{"formula": "tetragonal Hf4 Mg1 Zr5(110)", "sg": "P4/mmm", "case": "8.9 Å thick", "xc": "HSE", "remark": "doubtful: it includes the strain energy of another functional's geometry", "surface energy [J/m2]": 1.49}
{"formula": "IrIn2", "sg": "I4/mcm", "case": "(100) surface, 12.8 Å film", "xc": "r²SCAN", "surface energy [J/m2]": 1.08}
{"formula": "hexagonal Ag6 Ca1 Y2(10-10)", "sg": "P6/mmm", "case": "14.0 Å thick", "xc": "PET-OMat-S (machine-learned potential)", "surface energy [J/m2]": 0.85}
{"formula": "rhombohedral In3 N5 Sc2(11-20)", "sg": "R3m", "case": "3.5 Å thick", "xc": "GGA-PBEsol", "surface energy [J/m2]": 1.36}
{"formula": "monoclinic As1 In4 N1 P2(010)", "sg": "Cm", "case": "4.0 Å thick", "xc": "r²SCAN", "surface energy [J/m2]": 0.51}
{"formula": "CdO", "sg": "P63/mmc", "case": "(10-11) surface, 8.2 Å film", "experiment": "CdO (Fm-3m): mean surface energy = 0.5 J/m² (rough surface enthalpy from heat of dissolution of powder, heat of solution calorimetry)", "xc": "GGA-PBEsol", "surface energy [J/m2]": 0.94}
{"formula": "LiO3", "sg": "Imm2", "case": "(100) surface, 4.1 Å film", "xc": "PET-MAD-S 1.6 (machine-learned potential)", "surface energy [J/m2]": 0.39}
{"formula": "trigonal Au2 Cu1 Ni3 Sn6(11-20)", "sg": "P-31m", "case": "10.6 Å thick", "xc": "r²SCAN", "surface energy [J/m2]": 0.98}